Calculated properties

r2SCAN+rVV10 run on W3MoSe6Te2 in Pmm2 (remark: doubtful) finished: hole effective mass m_h* harmonically averaged over directions = 0.597 m_0
DFT (PBEsol) run on Ca2AgBiS4 in P2/m finished: hole effective mass m_h* harmonically averaged over directions = 0.499 m_0, G_H = 29.31 GPa, Hill-averaged Young's modulus = 76.69 GPa, ν (Hill average) = 0.308, polycrystalline longitudinal sound velocity = 4.634 km s⁻¹